Within LDA, L21 MnFe₂Si (under uniaxial strain of +1% in the [111] direction) is found to have a density of states within about 0.2 eV of the Fermi level of 0.976 states/eV per atom, a mean Fermi velocity of 1.381 10⁵ m/s, a spin polarisation near the Fermi level of 97.64 % and a largest spin moment on one atom of 2.753 μB.

Within AM05, B2 LuAu [Pm3̄m] is found to have a density of states within about 0.2 eV of the Fermi level of 0.477 states/eV per atom, a mean Fermi velocity of 7.123 10⁵ m/s, a shear modulus (Hill average) of 47.06 GPa, a Young's modulus (Hill average) of 124.2 GPa, an elastic constant C11 of 163.4 GPa and an elastic constant C12 of 90.23 GPa.

Within PBEsol, a sheet of VSnSe4 (+2% uniaxial strain along a shortest lattice vector, other dimensions held) is found to have a density of states within about 0.2 eV of the Fermi level of 0.482 states/eV per atom, an energy relative to the unstrained cell of 1.857 meV/atom and a uniaxial stress, positive in tension of 0.931 N/m.

YCo5 [P6/mmm] was studied in r2SCAN, where its density of states within about 0.2 eV of the Fermi level equals 1.165 states/eV per atom, its spin polarisation near the Fermi level equals -78.01 % and its largest spin moment on one atom equals 1.752 μB. In the lab, it shows an ordered moment of 1.74 μB (CaCu5 type, for Co, neutron diffraction).

HfMo₄CN₄ [Imm2] was studied in SCAN, where its density of states within about 0.2 eV of the Fermi level equals 0.464 states/eV per atom.

Within vdW-DF-cx, SbVS₄ [P3m1] is found to have a density of states within about 0.2 eV of the Fermi level of 0.507 states/eV per atom, a spin polarisation near the Fermi level of 43.75 % and a largest spin moment on one atom of 1.225 μB.

rhodium aluminide [P3m1] was studied in LDA, where its density of states within about 0.2 eV of the Fermi level equals 0.709 states/eV per atom and its mean Fermi velocity equals 4.572 10⁵ m/s.

Within PBEsol, CoCu₃ [Pm3̄m] is found to have a density of states within about 0.2 eV of the Fermi level of 1.028 states/eV per atom, a mean Fermi velocity of 2.234 10⁵ m/s, a spin polarisation near the Fermi level of -71.75 % and a largest spin moment on one atom of 1.366 μB.

Within PBEsol, Hf₅Al₂C₃ [R3̄m] (remark: doubtful) is found to have a density of states within about 0.2 eV of the Fermi level of 0.244 states/eV per atom.

LiNiGa [P6̄2m] was studied in LDA, where its density of states within about 0.2 eV of the Fermi level equals 0.408 states/eV per atom.

Within AM05, IrCu2 [I4/mmm] (-0.5% biaxial strain in the (110) plane) is found to have a density of states within about 0.2 eV of the Fermi level of 0.890 states/eV per atom, a mean Fermi velocity of 3.768 10⁵ m/s, an energy relative to the unstrained cell of 0.508 meV/atom and a mean in-plane stress, positive in tension of -1.309 GPa.

Within PBE, MgAl₂CGe [P3m1] (under uniaxial strain of +2.4% in the [0001] direction, other dimensions fixed) is found to have a density of states within about 0.2 eV of the Fermi level of 0.220 states/eV per atom, an energy relative to the unstrained cell of 2.960 meV/atom and a uniaxial stress, positive in tension of 2.458 GPa.

Within r2SCAN+rVV10, TiMo [R3̄m] is found to have a density of states within about 0.2 eV of the Fermi level of 1.152 states/eV per atom and a mean Fermi velocity of 4.269 10⁵ m/s.

Within WC, La2Ni2GaAs [Imm2] (+1.5% biaxial strain in the (001) plane) is found to have a density of states within about 0.2 eV of the Fermi level of 0.648 states/eV per atom.

Within PBE, K₂OsCl₅Br [I4mm] (-1.5% equibiaxial strain in (001)) is found to have a density of states within about 0.2 eV of the Fermi level of 0.603 states/eV per atom, a spin polarisation near the Fermi level of -99.96 %, a largest spin moment on one atom of 1.454 μB, an energy relative to the unstrained cell of 0.898 meV/atom and a mean in-plane stress, positive in tension of -0.308 GPa.

Within rev-vdW-DF2, SnHfSSe₃ [Pm] (remark: doubtful) is found to have a density of states within about 0.2 eV of the Fermi level of 0.168 states/eV per atom.

rocksalt yttrium monoselenide was studied in LDA, where its density of states within about 0.2 eV of the Fermi level equals 0.475 states/eV per atom and its mean Fermi velocity equals 8.729 10⁵ m/s.

Within PBEsol, cubic titanium trialuminide is found to have a density of states within about 0.2 eV of the Fermi level of 0.579 states/eV per atom and a mean Fermi velocity of 5.227 10⁵ m/s.

A 2D slab of niobium diselenide (under an in-plane biaxial strain of +2%) was studied in PBEsol, where its density of states within about 0.2 eV of the Fermi level equals 0.947 states/eV per atom.

Fe5Co4Pt [P4/mmm] was studied in LDA, where its density of states within about 0.2 eV of the Fermi level equals 0.865 states/eV per atom, its spin polarisation near the Fermi level equals -55.17 % and its largest spin moment on one atom equals 2.631 μB.

Within r2SCAN, Si₅C₄Ge [I4̄m2] (under uniaxial strain of +1.5% in the [001] direction) is found to have a density of states within about 0.2 eV of the Fermi level of 0.142 states/eV per atom, an energy relative to the unstrained cell of 2.367 meV/atom and a uniaxial stress, positive in tension of 4.352 GPa.

PtCoB2 [Pmn21] was studied in LDA, where its density of states within about 0.2 eV of the Fermi level equals 0.402 states/eV per atom.

Within LDA (VWN), Ni₂Cu₃ [C2/m] (+1.5% equibiaxial strain in (100)) (remark: doubtful) is found to have a density of states within about 0.2 eV of the Fermi level of 0.734 states/eV per atom.

Within r2SCAN, PbHfH₆ [R3̄m] (at the lattice parameters of BaHfH₆) is found to have a density of states within about 0.2 eV of the Fermi level of 0.246 states/eV per atom.

NiAg [R3̄m] was studied in r2SCAN (remark: doubtful), where its density of states within about 0.2 eV of the Fermi level equals 0.925 states/eV per atom.

Ti₂PtNiSi₄ [Pm] was studied in WC, where its density of states within about 0.2 eV of the Fermi level equals 0.374 states/eV per atom.

Within BLYP, CoVSe₄ [Cmmm] (at 10 GPa) is found to have a density of states within about 0.2 eV of the Fermi level of 0.892 states/eV per atom.

RuNiGe₄ [R3̄m] was studied in PBEsol, where its density of states within about 0.2 eV of the Fermi level equals 0.482 states/eV per atom.

Within LAK, Zr₂MoCN₂ [P3m1] is found to have a density of states within about 0.2 eV of the Fermi level of 0.384 states/eV per atom.

Within PBE+D3, Cu₃BiPAs₂ [P6̄m2] is found to have a density of states within about 0.2 eV of the Fermi level of 0.720 states/eV per atom.

Pd₄SiGe₃ [Pm] (at 10 GPa) was studied in vdW-DF-cx, where its density of states within about 0.2 eV of the Fermi level equals 0.241 states/eV per atom.

HfZrNiAl [F-43m] was studied in r2SCAN, where its density of states within about 0.2 eV of the Fermi level equals 1.626 states/eV per atom and its mean Fermi velocity equals 2.105 10⁵ m/s.